With r2SCAN+U, we obtain for Ca3LaCr2Ti2O12 (space group #1) a net magnetization of 0.0 Bohr magnetons per atom.

Calculations on copper(II) chromate (CuCrO4) (space group #63) with r2SCAN+U yield a net magnetization of 0.0 Bohr magnetons per atom.

Calculations on MnCoAl2 (space group #139) with r2SCAN (remark: the magnetic order is undecided) yield a net magnetization of 0.0 Bohr magnetons per atom.

With r2SCAN, we obtain for GdTaC2 (space group #166) (remark: the magnetic order is undecided) a net magnetization of 0.0 Bohr magnetons per atom.

With r2SCAN, we obtain for K2B2S7 (space group #15) a net magnetization of 0.0 Bohr magnetons per atom.

Calculations on CaMnSb2 (space group #129) with r2SCAN yield a net magnetization of 0.0 Bohr magnetons per atom.

With HSE06, we obtain for Sc2V3O8 (space group #12) a net magnetization of 0.0 Bohr magnetons per atom.

Calculations on C15 ScIr2 (space group Fd-3m) with r2SCAN yield a net magnetization of 0.0 Bohr magnetons per atom.